{"compound": "Fe1 Ga1 Sc4", "space_group": "C2/c", "system": "(010) facet, t_film = 11.5 Å", "method": "HSE06 hybrid DFT", "computed E_g [eV]": 0.00}
{"compound": "Al3 Ru2", "space_group": "I4/mmm", "method": "LDA (VWN)", "density of states within about 0.4 eV of the Fermi energy [states/eV per atom]": 0.351}
{"compound": "WRuCu2Al6", "space_group": "Amm2", "system": "neutral Ru-on-Al antisite (site 3 of 6), 30-atom cell, from the pure elements", "method": "GGA-PBEsol", "defect formation energy [eV]": -0.55}
{"compound": "LaZr2NbO8", "space_group": "C2", "system": "neutral Zr vacancy (8-fold site), 24-atom cell, from the pure elements", "method": "r2SCAN meta-GGA", "defect formation energy [eV]": 14.68}